DFT results

[r²SCAN] MoWO6 [P4mm] (remark: doubtful: two programs disagree under PBEsol): shortest center-to-vertex distance in the Mo coordination polyhedron = 1.707 Å
[r²SCAN] WMo3 [P2/m]: shortest center-to-vertex distance in the Mo coordination polyhedron = 2.729 Å, first-shell Mo bond distance (max.) = 2.741 Å